Calculated properties

- gaseous GeF3(OH), name: trifluoro(hydroxy)germane: binary-encounter-Bethe (BEB) theory on G0W0 levels//ωB97X-D3(BJ) (remark: not checked against measurements) rate coefficient for ionization by electron impact (Maxwell–Boltzmann distribution, k_BT_e = 2 eV) 2e-17 m³/s, rate coefficient for ionization by electron impact (Maxwell–Boltzmann distribution, k_BT_e = 3 eV) 3.5e-16 m³/s, rate coefficient for ionization by electron impact (Maxwell–Boltzmann distribution, k_BT_e = 5 eV) 4.1e-15 m³/s, rate coefficient for ionization by electron impact (Maxwell–Boltzmann distribution, k_BT_e = 10 eV) 3.3e-14 m³/s